Computed values

[DFT-r2SCAN] NdCr2Si2 in I4/mmm: ħω_p (intraband, unscreened) = 3.04 eV, lowest principal unscreened plasma frequency = 2.62 eV, lowest bulk plasmon energy = 16.24 eV, solar absorptance of an opaque sample = 52 %, luminous transmittance of a 10 nm thick film = 22 %, hyperbolic bandwidth = 0.00 eV